Calculated properties

Task: estimate the r2SCAN+rVV10 with HSE06 band edges result for the P6₃mc GaN(101̄0)/R3̄m Sr₃P₂O₈(0001) interface.
Answer: valence offset (film less substrate) 2.73 eV and conduction offset (film less substrate) -1.61 eV

Q: What does r2SCAN+rVV10 with HSE06 band edges give for the P3̄m1 CaCd₂Sb₂(0001)/Imma SiB₃(110) interface?
A: The valence offset (film less substrate) is 0.90 eV and the conduction offset (film less substrate) is -0.71 eV.

Q: What does HSE06 give for F-43m InP(111)B on F-43m AlAs(111)A, fit 3 (remark: not checked against measurements)?
A: The valence offset (film less substrate) is 0.11 eV and the conduction offset (film less substrate) is -0.48 eV.

Task: estimate the r2SCAN+rVV10 with HSE06 band edges result for Cmcm MgTi2O5(110) on Cmc21 Ca3Ti2O7(110).
Answer: valence offset (film less substrate) 0.25 eV and conduction offset (film less substrate) 0.67 eV

Task: estimate the r2SCAN+rVV10 with HSE06 band edges result for the Fm3̄m CrN(100)/I4/mmm SnF₄(001) interface.
Answer: valence offset (film less substrate) 4.65 eV and conduction offset (film less substrate) 0.73 eV

Task: estimate the r2SCAN+rVV10 with HSE06 band edges result for C2/c Nb2O5(001) on I41/a BaAu2O4(110).
Answer: valence offset (film less substrate) -1.23 eV and conduction offset (film less substrate) -0.13 eV

Task: estimate the r2SCAN+rVV10 with HSE06 band edges result for P63/mmc YSF(0001) on P-3m1 TiS2(0001).
Answer: valence offset (film less substrate) -0.16 eV and conduction offset (film less substrate) 2.76 eV

Q: What does r2SCAN+rVV10 with HSE06 band edges give for the P4̄m2 AlInP₂(100) [zincblende (110)]/I4̄2d AgInS₂(110) interface (remark: not checked against measurements)?
A: The valence offset (film less substrate) is 0.36 eV and the conduction offset (film less substrate) is 1.10 eV.